Calculated properties

Within DFT (PBEsol), PrOF (P4/nmm, no. 129) is found to have a length of lattice vector a of 3.507 angstrom, a unit cell dimension c of 6.261 angstrom, a ρ of 7.586 g/cm^3 and an average nearest-neighbor distance of 2.335 angstrom. As measured, PrOF (phase not stated) has a density of 6.4 g/cm³.